Calculated properties

Within TASK, the (001) surface of AuAl in P4/nmm (10.5 Å film) is found to have a work function of 3.81 eV.

The (10-10) surface of Hf2AlN MAX phase in P63/mmc (13.7 Å film) was studied in r2SCAN, where its work function equals 3.91 eV.

Within HSE06, the (100) surface of Ca2AlF8 in C2/m (4.4 Å film) is found to have a work function of 7.58 eV.

Within PBEsol, a (110) film of Ba5Mg4Ga (about 9 Å thick ({110} on the underlying cubic axes), with Ge for the outermost Ga) is found to have a work function of 2.61 eV.